Computed values

formula & case & functional & remark & result \\
\hline
a-InGaZnO$_{4}$ at a low density of 5.53 g/cm³ & In atom (bonded to 5 O; 3.66 Å from the defect) at interstitial H (charge -1; as a hydroxyl; nearest metals In at 2.6 Å, Ga at 2.6 Å, Ga at 3.1 Å, In at 3.3 Å and Ga at 3.4 Å) & LAK on r²SCAN geometries & such values missed their lab check, which had only other elements; a learned potential made the glass; metals trap two of the electrons, and in HSE06 such forms are almost never as stable as charge +1 & quadrupole coupling C_Q of ¹¹⁵In -199 MHz \\
amorphous SiO2 with 4.1 F per nm² & reaction Si* + F* + HI(g) → SiI* + HF(g) at a top Si atom (originally bonded to 3 O and 1 F), 1.45 nm² cell & r²SCAN+rVV10 & not checked against measurements; one patch of a glass that a learned potential made & reaction energy of the ligand's uptake 0.81 eV \\